BEEF-vdW on rev-vdW-DF2 geometries gives an ordered monolayer of the phosphonic acid C4H11O3P (R-PO(OH)2 → RPO3H* + H*, R = butyl, H* on a surface anion) on clean RuO2(110) surface (molecular coverage 3.4 nm⁻², 2 per periodic cell) (remark: not checked against measurements; r2SCAN+rVV10's magnetism here may be an artefact; a proton has passed between the heads, so the equation gives their average form; without spin, though the layer may be magnetic) a SAM formation energy per molecule vs the unfunctionalized surface and gas-phase precursor (negative if exothermic) of -2.60 eV.
PBEsol on rescaled r2SCAN geometries gives an unsupported nanowire of diameter 1.15 nm with its axis along [100], made of platinum dialuminide in Fm-3m, #225 (36-atom Al24Pt12 repeat unit) (remark: not checked against measurements; partly reconstructed from the ideal cut) an energy ΔE above the bulk crystalline phase (T = 0 K) of 0.628 eV atom⁻¹ and a surface excess energy based on nominal area at 0 K of 1.70 J/m².
PBEsol on HSE06 geometries gives a complex of substitutional selenium and a nickel interstitial defect in diamond cubic silicon in Fd-3m, #227 (charge +1, spin 1/2, about Cs symmetry, nucleus: Ni with 5 Si at 2.31 to 2.41 Å and 1 Se at 2.43 Å, part of the defect, 4.6 Å from the atom with the most spin) (remark: probably depends on the cell's size) a Voronoi spin population of the atom of 0.077 electrons.
hybrid DFT (HSE06) predicts that interstitial K in Si2N2O in Cmc21 (in the lowest form on its migration path) (remark: not checked against measurements) has a lowest principal elastic dipole moment at charge +1 and EF = Ev (positive sign: defect expands the lattice) of 5.2 eV, an intermediate principal component of the defect elastic dipole in charge state +1, Fermi energy at the valence-band maximum, positive for a defect that expands the host of 6.0 eV and a highest elastic dipole principal value for the defect with charge +1, Fermi level at the top of the valence band (expansion positive) of 11.7 eV.
DD-RSH-CAM gives titanium on the zinc site in zinc-blende ZnS in F-43m, #216 (remark: less sure for a partly filled d or f shell; this method missed its lab check) a (+1/+2) thermodynamic transition level above the valence band edge of 0.74 eV, a (+1/+2) thermodynamic transition level below the conduction band edge of 3.35 eV, a (0/+1) thermodynamic transition level above the valence band edge of 2.23 eV and a (0/+1) thermodynamic transition level below the conduction band edge of 1.86 eV.
DFT (r2SCAN) gives a Ga atom (bonded to 4 O at 1.79 to 1.93 Å) in In-Ga-Zn oxide (amorphous, 4:1:1 metal atomic ratio) (quenched, defect-free, sample ID 5) (remark: such values missed their lab check; a learned potential made the glass) a nuclear quadrupole coupling constant C_Q of ⁷¹Ga of 25.6 MHz and an electric field gradient asymmetry parameter of 0.76.
DFT (r2SCAN) predicts that interstitial Ni in monoclinic HfO2 in P21/c (net spin 1 μB at charge -1 and 0 μB at charge -2) (remark: one charge is never the lowest (negative U); one vibration describes it poorly; the host also self-traps holes; from an extrapolated curve; such barriers missed their lab check, and real ones can be far lower) has a non-radiative hole-capture barrier by Marcus theory, starting from charge state -2 of 1.44 eV.
r2SCAN+rVV10 gives the reaction Si-O + HBr → Si-Br + H-O of one molecule with one Si-O bond in methylated silica glass (SiCOH) with three Si atoms per methyl group (simulation cell Si30C10O55H30) (one typical bond, r = 1.62 Å, θ(Si–O–Si) = 137°, nearest neighbors of attacked Si: 4 O, of leaving O: 2 Si) (remark: the glass is a bond-switching model; the attacked bond doesn't fully break) a reaction-energy zero-point correction ΔZPE (free gas and pristine glass as reference) of 0.15 eV.
PBE0-D3(BJ) on r2SCAN+rVV10 geometries predicts that the reaction Ge-O + NH3 → Ge-NH2 + H-O of one molecule with one Ge-O bond in non-crystalline GeO2 (one site picked for a low-lying product, d(Ge–O) = 1.76 Å, ∠Ge–O–Ge = 142°, attacked Ge bound to 4 O, leaving O to 2 Ge) (remark: the same calculation in r2SCAN+rVV10 missed its lab check on reaction energies; a learned potential made the glass) has an E(product) − E(empty glass) − E(free molecule) of -0.80 eV.
rev-vdW-DF2 gives the band of the umbrella of CH3 bonded to three Mo (one mode per cell) at the reacting site after the step AlMe3 → AlMe2* + Me* on pristine Mo(110) (cell area 1.1 nm²) (remark: such values missed their lab check in r2SCAN+rVV10; the product may have lower forms) a harmonic frequency of 1215 1/cm.
r2SCAN+rVV10 predicts that the reaction Si-N + H2S → Si-SH + H-N of one molecule with one Si-N bond in SiOCN (amorphous, 11 at% H, model formula Si40O40N18C10H14) (single site selected for low ETS, d(Si–N) = 1.72 Å, attacked Si bonded to 1 O + 3 N, leaving N to 1 H + 2 Si at θ = 116°, 116° from this bond) (remark: this method missed its lab check on reaction energies; the glass is a bond-switching model; the attacked bond doesn't fully break) has a ΔrG at 25 °C and gas partial pressures of 1 bar each of 0.60 eV, a ΔrG at 400 °C and gas partial pressures of 1 bar each of 1.21 eV and a ΔrG at 900 °C and gas partial pressures of 1 bar each of 1.99 eV.
HISS gives C on O's site with added H near the interface of amorphous Al2O3 on β-Ga2O3(-201) (0.8 Å on the β-Ga2O3 side of interface 1) (remark: one site in one model; a metastable level in HSE06; the passivant doesn't stay bonded at the defect; includes a wider rearrangement of the stack; an unsure charge correction; the same calculation in HSE06 missed its lab check) a charge transition level (CTL) +5/+4 with the β-Ga2O3 VBM set to zero of 4.35 eV.
DFT-PBEsol gives ruthenium atoms randomly occupying aluminum lattice sites in scandium trialuminide in Pm-3m, #221 (defect-to-lattice-site ratio 5.8:100, corresponding to 8% of the aluminum positions) a density ρ of 3.55 g/cm3 and a relative volume difference from the pristine crystal with the same number of sites (uncertain by 0.5 percentage points or more) of -1.3 %.
DFT (r2SCAN) gives an O atom (bonded to 2 In and 1 Ga at 1.80 to 2.18 Å) in amorphous oxide of In and Ga in the atomic ratio 1:1 (quenched, defect-free, sample ID 5) (remark: such values missed their lab check; a learned potential made the glass) a ¹⁷O quadrupolar coupling constant C_Q of 4.50 MHz and an electric field gradient asymmetry parameter of 0.75.
rev-vdW-DF2 predicts that an ordered monolayer of the carboxylic acid C12H24O2 (R-COOH → RCOO* + ½ H2, R = undecyl) on clean platinum (111) surface (molecular coverage 5 nm⁻², 1 per periodic cell) (remark: this kind of calculation missed its lab check) has a film thickness from the topmost atom of the uncoated substrate to the topmost atom of the monolayer, ignoring hydrogen of 14.9 Å.
r2SCAN+rVV10 predicts that a single Zr atom adsorbed at an A-type, square-microfaceted step of Re(0001) (remark: this method missed its lab check on barriers) has an upper-terrace diffusion barrier (hopping) of 0.132 eV, a migration barrier along the step bottom, by hopping of 0.146 eV, a step-descent barrier by hopping, from the upper step edge of 0.746 eV, a ΔEES for the hopping mechanism, ETS(descent) − ETS(terrace) of 0.836 eV, an Eex for descent of the step (from the upper edge) of 0.824 eV and a saddle-point energy for step descent by exchange relative to the terrace-diffusion saddle point of 0.913 eV.
optB88-vdW//rev-vdW-DF2 gives the reaction Ru(CH2CHCHCH2)(PhEt)* → Ru(cyclo[C(CHCH3)CHCHCHCHCH])(CH2CHCHCH2)* + H* on Ru(0001) precovered with 7.5 NH per nm² (1.59 nm² cell, PhEt: ethylbenzene) (remark: the same calculation in rev-vdW-DF2 missed its lab check on clean surfaces' barriers; the layer has a lower arrangement that the search missed) an apparent activation energy relative to the gas-phase reactant of -0.88 eV and a transition-state destabilisation relative to the clean surface, both energies referenced to the gas (positive = less stable) of 1.86 eV.
LC-ωPBE-D3(BJ)/SMD//B3LYP-D4 with no outer waters predicts that the aqueous equilibrium [Mn(C2O4)(H2O)4] + C2O4²⁻ ⇌ [Mn(C2O4)2(H2O)2]²⁻ + 2 H2O (ligand, in any protonation state: oxalate) (remark: the same calculation in ωB97M-V/SMD missed its lab check; the method's mean absolute error on like measurements is 10.4 log units) has a log10 of the stability constant at 25 °C of 8.9.
RPBE//rev-vdW-DF2 gives Rh(MeCp)(chd) adsorbed on Rh(100) (chd: 1,3-cyclohexadiene) (remark: the same calculation in rev-vdW-DF2 missed its lab check; an adsorbed state has a lower form, perhaps behind a barrier) an adsorption energy E_ads (negative = bound) of 0.17 eV and a formation energy w.r.t. Rh(s) + CH4(g) + H2(g) of 14.76 eV.
transition-state theory with Eckart tunneling on CCSD(T)//ωB97X-D3(BJ) predicts that the homogeneous gas reaction in which Ti(CH3)Cl3 and SiH2Cl2 swap ligands to yield TiHCl3 and SiHCl2CH3 (remark: not checked against measurements; its basis overbinds saddles with such heavy atoms, so the barrier is probably too low) has a log10 of the high-pressure-limit rate constant (cm³ molecule⁻¹ s⁻¹) at 100 °C of -31.1, a log10 of the high-pressure-limit rate constant (cm³ molecule⁻¹ s⁻¹) at 200 °C of -27.9, a log10 of the high-pressure-limit rate constant (cm³ molecule⁻¹ s⁻¹) at 300 °C of -25.8 and a log10 of the high-pressure-limit rate constant (cm³ molecule⁻¹ s⁻¹) at 400 °C of -24.3.
hybrid DFT (HSE06) predicts that a complex of zinc on the aluminum site and zirconium on the aluminum site in α-alumina in R-3c, #167 (charge +1, spin 1/2, about C1 symmetry, nucleus: Zn with 5 O at 1.88 to 2.23 Å, part of the defect, 2.41 Å from the atom with the most spin) (remark: the isotropic part lacks core polarization) has a ⁶⁷Zn A-tensor principal value closest to zero of -11.3 MHz, a middle ⁶⁷Zn A-tensor principal value (ordered by magnitude) of -19.4 MHz and a largest-magnitude principal value of the ⁶⁷Zn hyperfine tensor of -22.2 MHz.
ωB97X-D3(BJ) gives the transition state of the gas-phase protolysis TiCpCl3 + N2H4 → Ti(NH2NH)CpCl2 + HCl (step 1 of the 2-step path with 2S+1 = 1) a Ti–Cl distance (bond broken in the reaction) of 3.69 Å, a Ti-Cl Mayer bond order (bond broken by the reaction) of 0.08, a H–N distance (bond broken in the reaction) of 1.06 Å, a H-N Mayer bond order (bond broken by the reaction) of 0.81, a d(Ti–N) for the bond formed by the reaction of 2.09 Å and a MBO of the Ti–N bond that forms in the reaction of 1.21.
rev-vdW-DF2 predicts that CHCHN(a) → C2H2(a) + N(a) on the Al-terminated (10-11) face of Ni2Al3 (remark: this method missed its lab check; the surface itself rearranges; a much lower path may exist) has an activation energy from the adsorbed reactant of 1.22 eV.
binary-encounter-Bethe (BEB) theory on G0W0 levels//ωB97X-D3(BJ) predicts that gaseous MoO(OMe)2 (name: dimethoxooxomolybdenum) (remark: not checked against measurements; a ground state's spin is unsure) has a maximum of the total ionization cross section σ_ion(E) for electron collisions of 16.6 Å² and an electron energy at the ionization cross section maximum of 82 eV.